Calculated properties

step H2O* → OH* + H* on COD-precovered Ru(0001) (1.3 COD/nm²), 1.59 nm² cell, cod: 1,5-cyclooctadiene; optB88-vdW//rev-vdW-DF2 (remark: not checked against measurements); reaction energy (each species adsorbed separately): -0.48 eV
loss of one O atom from adsorbed HCOOH to the Rh(211) surface, leaving CHOH* and O*, at a CH2CHCH2 precoverage of 2.8 per nm², surface cell area 1.07 nm²; optB88-vdW//rev-vdW-DF2 (remark: not checked against measurements; the layer rearranges into a higher form than its reference, and a lower one may exist); reaction energy (each species adsorbed separately): 0.23 eV
amorphous-phase LaAlO3, reaction Al-O + H2O → Al-OH + H-O of one molecule with one Al-O bond, 3 typical bonds, averaged; rev-vdW-DF2 on r2SCAN+rVV10 geometries (remark: the same calculation in r2SCAN+rVV10 missed its lab check on reaction energies; a learned potential made the glass; the search is unsure in glasses with a metal; many such bonds gave no path; at some sites the attacked bond doesn't fully break); reaction energy (from the free gas and the empty glass, negative if favourable): 0.43 eV
amorphous SiO2 surface with 4.1 OH groups per square nanometer, reaction O-H* + O-La(C5H5)2* → (O)2La(C5H5)* + CpH (later ligand exchange; following O-H* + LaCp3 → O-La(C5H5)2* + CpH; the grafted La is bonded to one O and two OH of the surface), 1.45 nm² supercell; HSE06-D3(BJ)//r2SCAN+rVV10 (remark: not checked against measurements; one patch of a glass that a learned potential made); reaction energy (to the separated products): 0.89 eV; reaction energy (to the adsorbed products, before desorption): 0.02 eV; desorption energy of the gaseous product: 0.87 eV
reaction hfac* → CF3CCHC(CF3)O* + O* on Al/Cu-terminated θ-CuAl2(101), hfac: hexafluoroacetylacetonate; RPBE//rev-vdW-DF2 (remark: not checked against measurements; the surface itself rearranges); reaction energy (each species adsorbed separately): -1.53 eV
chlorinated m-HfO2(-111) with 9.2 Cl/nm², ligand transfer Cl* + Ga(CH3)3 → CH3* + GaCl(CH3)2, which hands CH3 to a top Hf atom (originally bonded to 4 O and 3 Cl), 1.31 nm² surface cell; ωB97M-V//r2SCAN+rVV10 (remark: not checked against measurements; a far lower form of the product probably exists; includes the strain of a crowded layer); reaction energy (from the separated reactants to the separated products): 0.55 eV; reaction energy (from the separated reactants to the adsorbed products, before desorption): -0.16 eV; desorption energy of the gaseous product: 0.72 eV
fluorine-passivated β-Ga2O3(010) with 11.6 fluorine atoms per nm², ligand transfer F* + Zn(CH3)2 → CH3* + ZnF(CH3), which hands CH3 to a top Ga atom (originally bonded to 3 F and 2 O), 1.37 nm² surface cell; ωB97M-V//r2SCAN+rVV10 (remark: not checked against measurements; the product has a lower form; the surface is metastable, as it has a lower form); reaction energy (from the separated reactants to the separated products): 0.58 eV; desorption energy of the gaseous product: 2.31 eV
the reaction Al(CH3)3* → Al(CH3)2* + CH3* on Al-terminated RuAl(100) precovered with 2.5 acac per nm², 1.61 nm² cell, acac: acetylacetonate; optB88-vdW//rev-vdW-DF2 (remark: this method puts whole depositions too far uphill); reaction energy (each species adsorbed separately): 0.27 eV
H2O* → OH* + H* on Ir(111) already carrying 7.8 × 10¹⁴ Cl adatoms/cm², surface cell area 1.03 nm²; optB88-vdW//rev-vdW-DF2 (remark: not checked against measurements; the layer rearranges into a higher form than its reference, and a lower one may exist; the search may have missed a lower arrangement of the layer); reaction energy (each species adsorbed separately): 1.12 eV
amorphous organosilicate dielectric (SiCOH) averaging 0.33 methyl groups per silicon atom (simulated as Si30C10O55H30), reaction Si-O + HBr → Si-Br + H-O of one molecule with one Si-O bond, attack at the Si of one SiO4 unit, 1.62 Å bond taken as typical, leaving O shared by 2 Si with a bridging angle of 137°; PBE0-D3(BJ) on r2SCAN+rVV10 geometries (remark: the same calculation in r2SCAN+rVV10 missed its lab check on reaction energies; the glass is a bond-switching model; the attacked bond doesn't fully break); reaction energy (from the free gas and the empty glass, negative if favourable): 1.18 eV
amorphous La2Si2O7, reaction La-O + NH3 → La-NH2 + H-O of one molecule with one La-O bond, at one 2.43 Å bond picked as typical, with the attacked La bonded to 8 O, and the leaving O to 1 Si and 2 La at angles of 108° and 157° to the bond; r2SCAN on r2SCAN+rVV10 geometries (remark: the same calculation in r2SCAN+rVV10 missed its lab check on reaction energies; a learned potential made the glass; other bonds change too; the search is unsure in glasses with a metal; includes a lasting rearrangement of the glass); reaction energy (from the free gas and the empty glass, negative if favourable): 1.28 eV
reaction Ti(N(CH3)2)2Cl* → Ti(N(CH3)2)2* + Cl* on Si/Ti-terminated C54-TiSi2(131) (axes a < b < c); r2SCAN+rVV10//rev-vdW-DF2 (remark: this method puts whole depositions too far uphill); reaction energy (each species adsorbed separately): 0.10 eV
the reaction SiIN(CH3)2* → N(CH3)2* + SiI* on Si-terminated Mo5Si3(110); RPBE//rev-vdW-DF2 (remark: not checked against measurements); reaction energy (each species adsorbed separately): -0.24 eV
(110) surface of germanium with one F atop every top-layer Ge atom, etch step F(g) → F (on the site's own Ge), with the surface's Ge-Ge parted (the first reaction of F• near the Ge-Ge back bond of (*Ge)(*GeF)GeF2; once the site has reacted with 1 F2), 1.36 nm² surface cell; HSE06-D3(BJ)//r2SCAN+rVV10 with a ωB97M-V cluster correction (remark: not checked against measurements); reaction energy (from the separated reactants to the product): -3.22 eV
Hacac(ads) → acac(ads) + H(ads) on CoSi2(110) with mixed Co/Si termination, Hacac: acetylacetone (enol), acac: acetylacetonate; optB88-vdW//rev-vdW-DF2 (remark: not checked against measurements); reaction energy (each species adsorbed separately): -0.46 eV
SiBr2CH3* → SiBrCH3* + Br* step on ZrSi2(021) with Si termination and axes c < a < b; RPBE//rev-vdW-DF2 (remark: not checked against measurements); reaction energy (each species adsorbed separately): -0.67 eV
bond scission in adsorbed CH3CH2CH2C yielding CH3CH2CHC* + H* on the Ni/Si termination of NiSi(010) (Miller indices for b < a < c); r2SCAN+rVV10//rev-vdW-DF2 (remark: not checked against measurements); reaction energy (each species adsorbed separately): -0.34 eV
(0001) surface of β-Si3N4 terminated by NH2 (6.0 nm⁻²) and NH (6.0 nm⁻²), etch step (*N)2SiF2 + CHF3(g) → (*N)SiF3 + *N(CHF2) (CHF3 breaking the Si-N back bond; once the site has reacted with 1 HF; the site also has a dative bond to *NH2), 1.50 nm² surface cell; r2SCAN+rVV10 (remark: not checked against measurements; other bonds change too); reaction energy (from the separated reactants to the product, at the best site found): -0.25 eV
InN(0001) with co-adsorbed H on surrounding sites, reaction OH* + H* → H2O(g) (recombinative desorption) at two neighbouring top atoms (In-OH and In-H), 3/4 ML H, 1.30 nm² supercell; r2SCAN+rVV10 (remark: not checked against measurements; a structure isn't fully relaxed; its electronic state is in doubt; the surface rearranged as it relaxed); reaction energy (to the adsorbed products, before desorption): 0.43 eV; desorption energy of the gaseous product: 1.02 eV
reaction AlCpI2* → AlCpI* + I* on Al/Cu-terminated η2-CuAl(001) (axes b < c < a); rev-vdW-DF2 (remark: this method puts whole depositions too far uphill; an adsorbate's ring lies on the surface, and has nearly left its metal; an adsorbate has partly split); reaction energy (each species adsorbed separately): 0.37 eV
Si(111):F (1 F per top Si), etch step (*Si)SiF3 + Cl2(g) → *SiCl + SiClF3(g) (Cl2 breaking the last Si-Si back bond; once the site has reacted with 2 F2), 1.15 nm² surface cell; r2SCAN+rVV10 (remark: not checked against measurements; an adsorbed atom starts beneath the surface; may include the relief of strain in an etched pit); reaction energy (from the separated reactants to the separated products): -3.43 eV